Calculated properties

Q: What does HSE give for BaMgO4 (C2)?
A: The average distance d_avg from Ba to the 8 nearest atoms is 2.664 Å.